MgMn2Se2Te (Imm2), on the lattice of MgZn2Se2Te
functional: DFT-r2SCAN
net magnetization: 1.67 μB/atom